Simulation summary

- one H atom on a free-standing h-BN sheet, one layer thick, with a 21.8° tilt boundary of pentagonal and heptagonal rings containing B–B bonds, faces of the relaxed defect differ, and one is labelled the upper face: r2SCAN+rVV10 (remark: r2SCAN+rVV10 missed the one such barrier measured) transition-state energy for permeation relative to the free atom 0.14 eV, energy relative to ½ H$_{2}$ at the transition state for passing through 2.47 eV, relative energy of the penetration transition state, pristine-sheet adatom reference 0.22 eV